Calculated properties

At the DFT-r2SCAN level, a dilute Be solute in ScZr5N4 (space group C2/m) shows an E_sol(Be) of 1.35 eV, a dissolution energy of beryllium at saturation of 1.72 eV and a ΔV_rel(Be) of 7.7 Å³. According to DFT-r2SCAN, a dilute Be solute in Fe3Ir2 (space group C2/m) has an E_sol(Be) of -0.28 eV, a dissolution energy of beryllium at saturation of 0.61 eV and a ΔV_rel(Be) of -2.5 Å³.